Calculations on hexagonal NbAu₂(10-10) on tetragonal PtS(112) with r2SCAN+rVV10 yield a minimum interfacial distance of 2.42 Å and an interface dipole of -1.08 eV.

Calculations on cubic LaS(100) on orthorhombic GeSe(100) with r2SCAN+rVV10 yield a minimum interfacial distance of 3.01 Å and an interface dipole of -1.64 eV.